Simulation summary

formula; symmetry; system; functional; remark; result
niobium cobalt silicide NbCoSi; P4/nmm, tetragonal; (0 0 1) face, 18.5 Å thick; r²SCAN+rVV10; -; density of states within about 0.2 eV of the Fermi level 0.446 states/eV per atom
Mo2GaC MAX phase; P6_3/mmc, hexagonal; Co substitutional on Ga, on 1 of 8 sublattice sites; DFT-r2SCAN; -; "lattice constant a 3.038 Å; lattice constant c 13.16 Å; mean distance from the doped site to its 12 nearest neighbours 2.887 Å; change in volume per atom -0.664 %"
W2MoVO8; Cmm2; (010) surface, 6.8 Å film; DFT-r2SCAN; -; "mean distance to the nearest neighbour 1.894 Å; distance between the film's outermost nuclei 7.031 Å; shortest distance between two atoms 1.783 Å"
lithium barium ruthenium oxide LiBa2RuO6; Fm-3m, cubic; Cu substitutional on Li, on 1 of 4 sublattice sites; DFT-r2SCAN; -; "lattice constant a 8.052 Å; mean distance from the doped site to its 6 nearest neighbours 2.062 Å; change in volume per atom -0.348 %"
Y4Ag3Ga intermetallic; R-3m, rhombohedral; neutral Ag antisite on the Y site (next to 5 Ag and 3 Ga), 32 atoms per supercell; DFT-r2SCAN; -; density of states within about 0.4 eV of the Fermi level 0.683 states/eV per atom
BaScAuTe3; Cmcm; Se substituting for Te (3-fold site), 1 in 18; DFT-r2SCAN; -; "calculated widest gap near the Fermi level 0.581 eV; calculated gap between filled and empty levels 0.581 eV"
V12Cr2FeRu intermetallic; I4/mmm, tetragonal; -; DFT-PBEsol; doubtful: two programs disagree under PBEsol; "refractive index at 589 nm 3.680; extinction coefficient at 589 nm 4.232; refractive index at 193 nm 0.816; extinction coefficient at 193 nm 2.385"
BaCdOS; P63mc; -; HISS; -; electron effective mass 0.28 electron masses
Mg6RhAg2 intermetallic; P-3m1, trigonal; (0001) face, 8.7 Å thick; r²SCAN+SOC; doubtful; density of states within about 0.2 eV of the Fermi level 0.472 states/eV per atom
C5 Ge1 Si6; C222, orthorhombic; neutral Si antisite on the Ge site, 48 atoms per supercell; DD-r²SCANH; -; "calculated widest gap near the Fermi level 1.062 eV; calculated gap between filled and empty levels 1.062 eV"
Hf3 Se5 Sn2 Te5; P1, triclinic; neutral Se self-interstitial, 30-atom supercell, referenced to the pure elements; rVV10; -; formation energy 0.0 eV
Hf2AgZn2 intermetallic; P4/mbm, tetragonal; (1 0 1) face, 10.2 Å thick; optB88-vdW; doubtful: it includes the strain energy of another functional's geometry; surface energy 1.9 J/m²